Compound	Space group	System	Method	Remark	Result	experiment
Sr8InN4	R-3m, rhombohedral	-	PET-OMAD-S (machine-learned potential)	-	bulk elastic modulus 21 GPa	-
krypton (Kr)	P63/mmc, hexagonal	+2% [1-100] uniaxial strain, lateral dimensions fixed	HSE06+D3	-	⟨d_NN⟩ 4.288 Å; shortest Kr–neighbor distance in the first coordination shell 4.288 Å; longest Kr bond length in the first coordination shell 4.353 Å	-
Gd2Pd6In	P-3m1, trigonal	+0.75% axial strain in the [0001] direction	PBEsol	-	a-axis lattice constant 5.648 Å; lattice constant c 6.048 Å; mass per unit volume 10.61 g/cm3; ⟨d_NN⟩ 2.675 Å; shortest Gd–neighbor distance in the first coordination shell 2.936 Å; longest Gd bond length in the first coordination shell 3.484 Å	-
strontium nickelate (SrNiO3)	P63mc, hexagonal	biaxially strained by -2.25% in the (11-20) plane, cell otherwise fixed	SCAN0	-	calculated smallest direct gap 4.196 eV	-
GeSnC	Fdd2, orthorhombic	-	optB86b-vdW	doubtful: the cells may differ in a second way, such as a distortion that only some of them made, so their differences needn't come from the stated change	near-Fermi-level density of states (DOS, window half-width ≈ 0.4 eV) 0.322 states/eV per atom	-
iridium monoboride (IrB)	Cmcm, orthorhombic	(010) in-plane biaxial strain of +3%	r²SCAN	-	volume per atom 12 Å³/atom	-
Fe2Pt3Ni3	Cm, monoclinic	-	HSE06	-	volume per atom 13 Å³/atom	-
FeCo2Ga	Fm-3m	-1.6% biaxial strain in the (001) plane	r²SCAN	-	total magnetic moment per atom 1.3 Bohr magnetons per atom	unstrained FeCo2Ga (Fm-3m): saturation moment per atom 1.3 μB (low temperature compared to Tc, SQUID magnetometry)
Ag2CdGeS2Se2	Fmm2, orthorhombic	-	PBEsol	-	bulk elastic modulus 61 GPa	-
ordered KLiSe0.5Te0.5	P4mm, tetragonal	-	r²SCAN	-	m_e* 0.30 m0	-
Ti2Ru4Ni2B	I4/mmm, tetragonal	-	r²SCAN	-	volume per atom 13 Å³/atom	-
bismuth niobate (BiNbO4)	Cmc21, orthorhombic	+2% axial strain in the [010] direction	r²SCAN	doubtful	m_e* 1.07 m0	-